Computed values

PBEsol on HSE06 geometries gives Sb on Si's site next to interstitial C in diamond cubic Si (Fd-3m) (charge 0, spin 1/2, about Cs symmetry, nucleus: Si with 1 C at 1.77 Å and 2 Si at 2.29 Å, with the most spin) (remark: the isotropic part lacks core polarization) an isotropic part of the ²⁹Si hyperfine tensor of -80.3 MHz and a ²⁹Si anisotropic hyperfine parameter b (with A∥ = a + 2b) of -29.6 MHz. PBEsol on HSE06 geometries gives the boron–fluorine complex (BC–FC) in 4H-SiC (4H polytype, charge +1, spin 1/2, on the quasi-cubic site of C and the quasi-cubic site of C, about C1 symmetry, nucleus: Si with 2 C at 1.83 to 1.84 Å and 1 B at 1.87 Å, 3.42 Å from the atom with the most spin) (remark: this charge is never the stable one; the isotropic part lacks core polarization) an isotropic part of the ²⁹Si hyperfine tensor of -32.4 MHz and a ²⁹Si anisotropic hyperfine parameter b (with A∥ = a + 2b) of -16.8 MHz. DD-PBE0 on HSE06 geometries predicts that silicon-site boron (BSi) in β-Si3N4 (P6_3/m, No. 176) (charge 0, spin 1/2, about Cs symmetry, nucleus: Si with 4 N at 1.73 to 1.75 Å, 4.13 Å from the atom with the most spin, mean of 2 alike) (remark: the isotropic part lacks core polarization) has an isotropic part of the ²⁹Si hyperfine tensor of 1.15 MHz and a ²⁹Si anisotropic hyperfine parameter b (with A∥ = a + 2b) of -0.22 MHz. DD-PBE0 on HSE06 geometries predicts that the aluminum–nitrogen complex (AlSi–NO) in α-quartz SiO2 (P3_221, No. 154) (charge +1, spin 1/2, about C1 symmetry, nucleus: Si with 4 O at 1.59 to 1.65 Å, 4.19 Å from the atom with the most spin) (remark: the isotropic part lacks core polarization) has an isotropic part of the ²⁹Si hyperfine tensor of -4.03 MHz and a ²⁹Si anisotropic hyperfine parameter b (with A∥ = a + 2b) of -0.56 MHz. PBEsol on HSE06 geometries gives silicon-site titanium (TiSi) in sinoite (Si2N2O) (charge -1, spin 1/2, about C1 symmetry, nucleus: Si with 1 O at 1.64 Å and 3 N at 1.67 to 1.74 Å, 3.09 Å from the atom with the most spin) (remark: the isotropic part lacks core polarization) an isotropic part of the ²⁹Si hyperfine tensor of -45.7 MHz and a ²⁹Si anisotropic hyperfine parameter b (with A∥ = a + 2b) of -1.87 MHz.